Crystal; Symmetry; Case; Functional; Remark; Result
MoHCp(CO)2 adsorbed on Mo(110); -; -; rev-vdW-DF2; some starts fell apart, so it may be short-lived; "maximum C-O bond length within the adsorbate 1.37 Å; d(Mo–H) in the adsorbate 1.91 Å"
2H-molybdenum(IV) sulfide; -; Sc-for-Mo substitution; G0W0 from r²SCAN + r²SCAN+rVV10 relaxation energies; "less sure for a partly filled d or f shell; a doubtful quasiparticle; not converged with the cell's size; not checked against measurements"; (0/-) thermodynamic transition level above the valence band edge 0.18 eV
an isolated pair of neutral B and Os atoms; -; lowest electronic state found, positive if the Os end is positive; scalar-relativistic r²SCAN; -; "dipole at 0.5 Å internuclear separation -1.34 D; dipole at 0.6 Å internuclear separation -1.14 D; dipole at 0.7 Å internuclear separation -1.11 D; dipole at 0.8 Å internuclear separation -1.49 D; dipole at 0.9 Å internuclear separation -0.14 D; dipole at 1 Å internuclear separation 1.05 D"
anatase TiO2 co-doped with 1 Al on Ti and 1 F on O sites per 16 formula units; -; min-energy config. found, stress = 0, SG Pm; r²SCAN+rVV10; not checked against measurements; "normalized projection of the VBM onto O atoms 0.98; Ti character of the CBM 0.97"
wurtzite gallium mononitride; P6_3mc; pair made of a Si-for-Ga substitution and a N-site vacancy, total magnetic moment 0 μB for q = +2 and 1 μB for q = +1; HSE06; "the pair isn't bound at some charges; such values missed their lab check"; emission FWHM at 0 K for hole capture in charge state +1 0.38 eV
gas-phase dissociation TeH(iPr) → Te(iPr) + H; -; -; r²SCAN-D4//ωB97X-D3(BJ); "not checked against measurements; a structure keeps a stray imaginary mode"; bond dissociation energy at 0 K 2.67 eV
reaction AlCpCl2* → AlCpCl* + Cl* on Al-terminated γ-TiAl(110); -; -; rev-vdW-DF2; -; "breaking Al-Cl bond distance at the TS 3.33 Å; ν‡ (magnitude of the imaginary frequency, fixed slab) 45 1/cm; net Bader charge of the adsorbate at the transition state -1.56 e; ZPE correction to the forward barrier -0.01 eV"
gaseous HfCl(NH3); -; name: amminechlorohafnium; ωB97X-D3(BJ); -; "Hirshfeld charge of the hafnium atom 0.02 e; Hirshfeld charge of the chlorine atom -0.27 e; ammine ligand charge (Hirshfeld) 0.25 e; Hirshfeld spin population on the Hf atom 0.99; Hirshfeld spin population on the Cl atom 0.01; Hirshfeld spin population on coordinated ammonia 0.00"
In-Ga-Zn oxide (amorphous, 1:1:4 metal atomic ratio); -; "O atom (bonded to 1 Ga and 2 Zn; to 1 In, 1 Ga and 1 Zn without the defect; 3.57 Å from the defect) at interstitial H (charge +1; as a hydroxyl; nearest metals In at 2.5 Å, Zn at 2.5 Å, Zn at 2.5 Å, Zn at 2.7 Å and In at 2.8 Å)"; LAK on r²SCAN geometries; "such values missed their lab check; a learned potential made the glass; includes a lasting rearrangement of the glass"; ¹⁷O quadrupolar coupling constant C_Q 3.76 MHz
amorphous phase of InGaZnO4 (3 K/ps quench); -; "O atom (bonded to 1 In, 2 Ga and 1 Zn; 2.80 Å from the defect) at an O vacancy holding two H (charge +2; as one H on metal and a hydroxyl; the missing O was bonded to 1 In, 1 Ga and 1 Zn; nearest metals In at 2.0 Å, Ga at 2.0 Å, Zn at 2.5 Å, Zn at 2.9 Å and Ga at 2.9 Å)"; r²SCAN; "such values missed their lab check; a learned potential made the glass"; "¹⁷O quadrupolar coupling constant C_Q -4.66 MHz; quadrupole asymmetry parameter η 0.42"
TiN(111), with a full layer of O in the places of the next N, and H on one O in three; -; reaction O-H* + SiMe3(NMe2) → O-SiMe3* + HNMe2 (first ligand exchange), A = 0.93 nm² per surface cell; r²SCAN+rVV10; the saddle covers only a later part of the step; "zero-point correction to the activation barrier (from an intermediate) 0.02 eV; ΔZPE of the transition state relative to the separated reactants 0.02 eV"
monoclinic zirconium oxide; P2_1/c; Ba-for-Zr substitution, chemical potentials referenced to the elemental phases; r²SCAN with HSE06 band edges; "not converged with the cell's size; not checked against measurements"; "formation energy with the Fermi level at midgap 6.62 eV; energetically most favorable charge state, Fermi level halfway between VBM and CBM -2 e"
dititanium nitride (Ti2N); P4_2/mnm; V_N–F complex, fluorine absorbed from gaseous F2 at a site bordered by 6 Ti, counting the cost of creating the vacancy by moving one N to its elemental phase; PBEsol on rescaled r²SCAN geometries; not checked against measurements; "heat of solution without zero-point correction 1.25 eV; E_sol incl. r2SCAN ZPE 1.28 eV"
pristine β-Ga2O3(010); -; "O atom (in ClMoO2; bonded to Mo, and to Ga of the surface) of the adsorbed product of the step MoO2Cl2 → MoO2Cl* + Cl*, surface coverage 0.73 nm⁻²"; PBEsol ΔSCF on r²SCAN+rVV10 geometries; "not checked against measurements; the surface is metastable, as it has a lower form; the product may have lower forms"; ΔEB(O 1s) relative to Mo-bonded O in MoO2Cl2 gas -1.48 eV
process e⁻ + La(OH)3 → La(OH)2⁻ + OH (DEA, gas phase); -; -; PBE0-D3(BJ)//ωB97X-D3(BJ); not checked against measurements; thermochemical threshold at 0 K 4.49 eV
the gas-phase dissociative electron attachment e⁻ + SbMe2(SMe) → SbMe(SMe) + CH3⁻; -; -; CCSD(T)//ωB97X-D3(BJ); not checked against measurements; thermochemical threshold at 0 K 2.35 eV
the CsCl-type RuAl(110) / 12.7 Cl atoms per nm² / CsCl-type RuAl(110) junction; -; listed from the bottom up, close-packed rows parallel; r²SCAN; an idealized interface; "mean net Bader charge on interlayer Cl -0.65 e; d_min(Cl-Al) 2.33 Å; d_min(Cl-Ru) 2.48 Å"
clean distorted cubic TaN(100) surface with an adsorbed Rh_4 cluster; -; most favorable adsorption geometry found, cluster unreacted with the surface; GGA-PBEsol; "the same calculation in r2SCAN+rVV10 missed its lab check; a soft, vacancy-free slab, unlike the real crystal"; "Eb/n relative to isolated adatoms (positive = attractive) 0.37 eV; energy required to detach a single atom from the cluster onto the bare surface as an isolated adatom 0.58 eV; energy per atom above the bulk-metal reference 1.07 eV; average binding energy per atom of the supported cluster, free-atom reference (positive = bound) 5.61 eV; fragmentation energy, N → 2 + 2 atoms, both fragments adsorbed 0.69 eV"
Cu3Al; Pmmn; Cu on Al's site, with the a axis shorter than b; r²SCAN + defect scattering theory; not checked against measurements; "isotropic average of the dilute-limit defect resistivity per at.% 2.77 μΩ cm per at.%; a-axis residual resistivity per atomic percent in the dilute limit 1.77 μΩ cm per at.%; residual resistivity increase per at.% of defects along [010], dilute limit 3.11 μΩ cm per at.%; c-axis residual resistivity per atomic percent in the dilute limit 3.42 μΩ cm per at.%"
the reaction cyclo[C(CH2CH3)(SiCl)CHCHCHCH]* → cyclo[C(CH2CH3)(Si)CHCHCHCH]* + Cl* on Si-terminated CoSi2(111); -; -; optB88-vdW//rev-vdW-DF2; "the same calculation in rev-vdW-DF2 missed its lab check; the saddle has no imaginary mode on a rigid slab; a lower path, on which other bonds change too, may exist; the barrier may be too low, as DFT didn't follow the whole path"; Ea from the adsorbed reactant 0.94 eV
the aqueous cleavage of the Si-N bond of Si(NH2)(OH)2-NH2 (a cluster model of silicon nitride) by OH⁻; -; 3 further explicit waters, etchant at 1 mol/L, associative path; PBE0-D3(BJ)/SMD//B3LYP-D4; "this method missed its lab check; in ωB97M-V/SMD it lies below a neighboring minimum, so is no barrier from that side"; "Gibbs free energy of TS5 (H transfer) relative to the separated reactants at 25 °C 9.0 kJ/mol; ΔG‡ of the Si-N bond-breaking transition state TS6 with respect to the separated reactants at 25 °C 10.5 kJ/mol"
amorphous HfO2 with 6.7 OH per nm², carrying the product of Ru(dmbd)(CO)3 → Ru(dmbd)(CO)2* + CO; -; reaction Ru(dmbd)(CO)2* + H2 → RuH(CO)2(dmbd·H)* (and then RuC8H12O2 leaves to the gas), 1.19 nm² cell, gas at 10 Pa; transition-state theory on ωB97M-V//r²SCAN+rVV10; "not checked against measurements; an upper limit; one patch of a glass that a learned potential made; the precursor's own reaction is doubtful; the saddle may be that of another motion"; "log10 of the net turnover frequency in s⁻¹ at 150 °C, neglecting competing reactions -6.4; log10 of the net turnover frequency in s⁻¹ at 250 °C, neglecting competing reactions -4.1; log10 of the net turnover frequency in s⁻¹ at 350 °C, neglecting competing reactions -2.5; log10 of the net turnover frequency in s⁻¹ at 450 °C, neglecting competing reactions -1.4"
second transition state in the aqueous cleavage of the Si-O bond of Si(OH)3-OCH3 (a cluster model of deposited SiO2) by HF; -; "3 further explicit waters, etchant at 1 mol/L, associative path; at this point: 2 H transfers"; B3LYP-D4/C-PCM; -; "Si–O(leaving group) distance 1.756 Å; abs(ν_imag) 618 1/cm"
gas-phase reaction Sb(OMe)3 → SbH(OMe)2 + HCHO; -; -; PBE0-D3(BJ); not checked against measurements; "molar enthalpy of reaction, Δ_rH_m, at 298 K 145.3 kJ/mol; molar reaction entropy Δ_rS_m at 298 K and 1 bar 147 J/(mol K)"
La/Al co-doped SrTiO3 perovskite (1 La replacing Sr and 1 Al replacing Ti per 8 f.u.); -; one SQS supercell relaxed to zero stress, P1 symmetry, apc ≤ bpc ≤ cpc, monodomain, fixed-strain response at T = 0 K; GGA-PBEsol; "the same calculation in r2SCAN+rVV10 missed its lab check; the cell is polar, so this may be a frozen ferroelectric's response; omits the quantum motion that keeps real SrTiO3 non-polar"; "differential permittivity along a averaged over fields from −1 to +1 MV/cm 154; electric-field-induced polarisation at 1 MV/cm along the stiffer of the ±a directions 12.65 μC/cm2; dielectric energy density under 1 MV/cm applied in the less polarizable sense along a 4.93 J/cm³; dielectric polarisation induced along a by a 1 MV cm⁻¹ field in the higher-permittivity sense 14.47 μC/cm2; volumetric energy density on charging to 1 MV cm⁻¹ in the dielectrically softer sense along a 5.27 J/cm³"
gaseous WH2F3; -; name: trifluorodihydridotungsten; ωB97X-D3(BJ); -; "lowest spin population on an individual fluorine atom from Hirshfeld analysis 0.00; max. Hirshfeld spin on any one F atom 0.08"
In-Ga-Zn oxide (amorphous, 1:3:2 metal atomic ratio); -; Zn atom (bonded to 4 O at 1.89 to 2.08 Å), pristine, quenched model 2; r²SCAN; "such values missed their lab check; a learned potential made the glass"; "zinc-67 quadrupolar coupling C_Q 15.8 MHz; quadrupole asymmetry parameter η 0.83"
amorphous In-Ga-O with In:Ga = 2:1; -; "O atom (bonded to 2 In and 1 Ga; 3.64 Å from the defect) at an O vacancy holding two H (charge +2; as one H on metal and a hydroxyl; the missing O was bonded to 3 In and 1 Ga; nearest metals In at 2.1 Å, Ga at 2.1 Å, In at 2.4 Å, In at 2.6 Å and In at 3.3 Å)"; r²SCAN; "not checked against measurements; a learned potential made the glass; without the cell's charged background, about 0.2 eV higher per unit of positive charge; with the core hole its sign may differ"; "initial-state O 1s core-level shift (CLS) from the mean O binding energy in the defect-free film 0.14 eV; initial-state O 1s core-level shift (CLS) from the same atom's binding energy in the pristine structure 0.12 eV"
free-standing (011) slab of polar orthorhombic (Pca21) Hf0.5Zr0.5O2 with 8 cation layers; -; P ∥ c, alternating Hf/Zr planes, 1 × (NH2⁻ on the P+ face, H⁺ on the P− face) adsorbed per 37 Å²; r²SCAN+rVV10; not checked against measurements; deviation of the cation interplanar spacing d_7,8 from its bulk value (planes indexed from the surface with positive polarization charge) -9.5 %
WC; P-6m2; Cu migration by the vacancy mechanism, on C's site, paired with a vacancy of C; r²SCAN; -; "QTAIM (Bader) net atomic charge of Cu at the saddle point -0.60 e; m_Cu at the TS 0.0 Bohr magnetons; relaxation volume ΔV_rel at the transition state 9.8 Å^3; closest Cu-W contact in the saddle-point configuration 2.29 Å; closest Cu-C contact in the saddle-point configuration 2.86 Å"
gaseous Ru(MeCp)⁻; -; triplet, anion of: (methylcyclopentadienyl)ruthenium; B2GP-PLYP-D3(BJ)//ωB97X-D3(BJ); "the singlet is spin-contaminated, so the true gap is probably about twice this; a ground state's spin is unsure"; ΔE_elec(singlet − triplet) 0.25 eV
reaction Al(C2H5)2(EtCp)* → Al(C2H5)(EtCp)* + C2H5* on Al/Ir-terminated IrAl(110); -; -; r²SCAN+rVV10//rev-vdW-DF2; this method puts whole depositions too far uphill; surface reaction energy ΔE, each adsorbate in its own cell -0.18 eV